First-principles data

Crystal, Space group, Method, Transverse elastic wave velocity in the polycrystal [km/s], θD from elastic constants [K]
Bi₃BrI₂Sr₆, #12, PET-OMat-S (machine-learned potential), 1.441, 138.3
Li₂Se₂SnTe₂Zn, #5, DFT-PBEsol, 1.669, 185.9
Cs₃GaI₅K, #1, PET-MAD-S 1.6 (machine-learned potential), 1.088, 96.49
BrCl₃Fr₆H₂, #8, PET-MAD-S 1.6+D3(BJ) (machine-learned potential), 1.054, 102.9